Calculated properties

compound  system  method  remark  Ea from the adsorbed state [eV]  ETS relative to the separated reactants [eV]
amorphous Al₂O₃ with 7.2 OH per nm² plus the O-MoOF₃* groups left by O-H* + MoOF₄ → O-MoOF₃* + HF  reaction MoOF3* + H2 → MoHF3(OH)*, cell footprint 1.11 nm²  r²SCAN+rVV10  not checked against measurements; a lower path may exist; one patch of a glass that a learned potential made; the slab has a lower form  2.05  1.95